Co3 Ru1 Si8 (Cmmm) was studied in TPSS, where its mean density of states in a window of roughly ±0.4 eV centred on E<sub>F</sub> equals 0.394 states/eV per atom.
Within GGA-PBE, Ge1 Si1 W1 (Cm) (+0.8% [001] uniaxial strain) is found to have a mean density of states in a window of roughly ±0.4 eV centred on E<sub>F</sub> of 0.200 states/eV per atom.
S1 Ti1 (R-3m) (cell parameters taken from MnS) was studied in r2SCAN+rVV10, where its mean density of states in a window of roughly ±0.4 eV centred on E<sub>F</sub> equals 1.051 states/eV per atom.
Within GGA-PBEsol, Mo2CoNiSi8 (P2/m) is found to have a mean density of states in a window of roughly ±0.4 eV centred on E<sub>F</sub> of 0.347 states/eV per atom.
BaSr2Ta3O9 (Cmmm) was studied in GGA-PBEsol, where its mean density of states in a window of roughly ±0.4 eV centred on E<sub>F</sub> equals 0.233 states/eV per atom.
Au1 Mn1 S2 (R-3m) was studied in PW91, where its mean density of states in a window of roughly ±0.4 eV centred on E<sub>F</sub> equals 0.376 states/eV per atom and its largest on-site spin moment equals 1.890 μB.
Within LDA, NbTa2MoS8 (P-6m2) (remark: doubtful) is found to have a mean density of states in a window of roughly ±0.4 eV centred on E<sub>F</sub> of 0.500 states/eV per atom.
Within r²SCAN, Al8 Cu4 La1 (I4/mmm) is found to have a mean density of states in a window of roughly ±0.4 eV centred on E<sub>F</sub> of 0.259 states/eV per atom.
Within LDA, Hf3 Se8 Te2 V2 (P3m1) (+1.5% [1-100] uniaxial strain) is found to have a mean density of states in a window of roughly ±0.4 eV centred on E<sub>F</sub> of 0.496 states/eV per atom, a spin polarization around the Fermi energy of 56.18 % and a largest on-site spin moment of 1.423 μB.
cubic SrVO<sub>3</sub> (Pm-3m) (spin polarization neglected) was studied in r²SCAN, where its mean density of states in a window of roughly ±0.4 eV centred on E<sub>F</sub> equals 0.331 states/eV per atom and its energy difference E − E<sub>FM</sub> (reference initialized as FM) equals 62.46 meV per V atom.
Within r²SCAN, F3 Fe2 O1 (Pmn2<sub>1</sub>) (remark: not the ground state; doubtful) is found to have a mean density of states in a window of roughly ±0.4 eV centred on E<sub>F</sub> of 0.478 states/eV per atom and a spin polarization around the Fermi energy of -100 %.
Within LAK, Mo1 Se12 W3 (P4/mmm) (remark: doubtful) is found to have a mean density of states in a window of roughly ±0.4 eV centred on E<sub>F</sub> of 0.638 states/eV per atom.
GaVC2 (P3m1) was studied in r²SCAN (remark: doubtful: the average over energy may be far from the value at the Fermi level itself, and can even change the other way), where its mean density of states in a window of roughly ±0.4 eV centred on E<sub>F</sub> equals 0.311 states/eV per atom.
spinel FeCr<sub>2</sub>O<sub>4</sub> (+1% isotropic strain within the (001) plane) was studied in GGA-PBEsol (remark: doubtful), where its mean density of states in a window of roughly ±0.4 eV centred on E<sub>F</sub> equals 0.451 states/eV per atom and its spin polarization around the Fermi energy equals 87.11 %.
WTe3O12 (Pm) (on the lattice of WMo3O12) was studied in rVV10 (remark: doubtful), where its mean density of states in a window of roughly ±0.4 eV centred on E<sub>F</sub> equals 0.318 states/eV per atom.
Mo1 Re3 S4 Te4 (R3m) was studied in GGA-PBEsol (remark: doubtful), where its mean density of states in a window of roughly ±0.4 eV centred on E<sub>F</sub> equals 0.245 states/eV per atom.
Within GGA-PBE, skutterudite FeSb<sub>3</sub> (-1.6% [111] uniaxial strain) is found to have a mean density of states in a window of roughly ±0.4 eV centred on E<sub>F</sub> of 0.734 states/eV per atom, a spin polarization around the Fermi energy of -67.88 %, a largest on-site spin moment of 1.005 μB, a strain energy of 1.784 meV/atom and a uniaxial stress (tension positive) of -1.450 GPa.
Cd3MnAs2I2 (P3m1) (no spin) was studied in r²SCAN, where its mean density of states in a window of roughly ±0.4 eV centred on E<sub>F</sub> equals 0.539 states/eV per atom.
C2 Nb3 (Pnma) was studied in r²SCAN, where its mean density of states in a window of roughly ±0.4 eV centred on E<sub>F</sub> equals 0.459 states/eV per atom.
Within r²SCAN, Co1 Cu2 Pd3 Sn6 (P-3m1) (-1% [0001] uniaxial strain) (remark: doubtful: the average over energy may be far from the value at the Fermi level itself, and can even change the other way) is found to have a mean density of states in a window of roughly ±0.4 eV centred on E<sub>F</sub> of 0.481 states/eV per atom.
Within PW91, Mo1 N2 Zr1 (P-6) is found to have a mean density of states in a window of roughly ±0.4 eV centred on E<sub>F</sub> of 0.213 states/eV per atom.
C1 Si2 (C2/m) was studied in LAK, where its mean density of states in a window of roughly ±0.4 eV centred on E<sub>F</sub> equals 0.267 states/eV per atom.
W2MoReS8 (Pmm2) (+1.5% biaxial strain in the (010) plane) was studied in GGA-PBE, where its mean density of states in a window of roughly ±0.4 eV centred on E<sub>F</sub> equals 0.239 states/eV per atom.
Within r2SCAN+D3(BJ), Li1 O3 Zn2 (C2/c) (-2.4% [010] uniaxial strain) (remark: doubtful) is found to have a mean density of states in a window of roughly ±0.4 eV centred on E<sub>F</sub> of 0.522 states/eV per atom.
Within GGA-PBE, Mo2 Re1 S8 W1 (P3m1) is found to have a mean density of states in a window of roughly ±0.4 eV centred on E<sub>F</sub> of 0.255 states/eV per atom.
Al2 In4 N5 P1 (Cm) (+2.4% isotropic strain within the (001) plane) was studied in r2SCAN+rVV10, where its mean density of states in a window of roughly ±0.4 eV centred on E<sub>F</sub> equals 0.050 states/eV per atom.
C8 Hf2 Ta3 V3 (Pm) (+3% isotropic strain within the (100) plane) was studied in GGA-PBEsol, where its mean density of states in a window of roughly ±0.4 eV centred on E<sub>F</sub> equals 0.489 states/eV per atom, its strain energy equals 37.68 meV/atom and its mean biaxial stress (tension positive) equals 17.70 GPa.
O6 Ru1 Sr2 Zr1 (P4/mbm) was studied in LDA, where its mean density of states in a window of roughly ±0.4 eV centred on E<sub>F</sub> equals 0.364 states/eV per atom and its ΔE relative to the I4/m configuration equals 10.87 meV/atom.
Cr1 N6 Nb1 Zr4 (P-3m1) was studied in LDA, where its mean density of states in a window of roughly ±0.4 eV centred on E<sub>F</sub> equals 0.342 states/eV per atom, its spin polarization around the Fermi energy equals -5.11 % and its largest on-site spin moment equals 1.850 μB.
Within rSCAN, Al2 C4 Nb3 Ti3 (P-3m1) (+1% isotropic strain within the (0001) plane) is found to have a mean density of states in a window of roughly ±0.4 eV centred on E<sub>F</sub> of 0.309 states/eV per atom, a strain energy of 3.214 meV/atom and a mean biaxial stress (tension positive) of 4.076 GPa.
Fe8Co5Pd3 (Cmm2) (-3% biaxial strain in the (001) plane) was studied in GGA-PBE, where its mean density of states in a window of roughly ±0.4 eV centred on E<sub>F</sub> equals 0.839 states/eV per atom, its spin polarization around the Fermi energy equals -56.73 %, its largest on-site spin moment equals 2.821 μB, its strain energy equals 20.14 meV/atom and its mean biaxial stress (tension positive) equals -8.346 GPa.
Within revPBE, Ti8C5 (R-3m) (at 4 GPa) is found to have a mean density of states in a window of roughly ±0.4 eV centred on E<sub>F</sub> of 0.494 states/eV per atom.